DFT results

hexafluorobutadiene adsorbed on bare Cu(111), intact molecule, surface coverage 1.14 nm^-2; r2SCAN+rVV10; shortest C-Cu bond length between adsorbate and surface: 2.02 Å; largest Δr(C–C) upon adsorption: 0.166 Å; largest change in C–F bond distance upon adsorption: 0.073 Å